Sr3AsN (space group Pnma), (121) surface, ending in 4 Sr over Sr, from the bulk band edges
functional: r2SCAN+rVV10
remark: The ionisation energy lies outside the usual range, so it may be wrong
E_vac − E_CBM: 0.66 eV

(110) Ba3P2 surface (space group I-42d), top layer a half layer of Ba, then Ba2P2, P, Ba, 2 P, Ba, P, Ba2P2, 6 Ba and Ba2P2, from the bulk band edges
functional: HSE06
E_vac − E_CBM: 2.05 eV

BeZnGe2As4 (space group I-4), (001) surface, ending in half a plane of As over BeGe, from the bulk band edges
functional: r2SCAN
E_vac − E_CBM: 4.36 eV

(100) FeGa3 surface (space group P42/mnm), top layer FeGa2, then FeGa2, from the bulk band edges
functional: HSE06
E_vac − E_CBM: 3.85 eV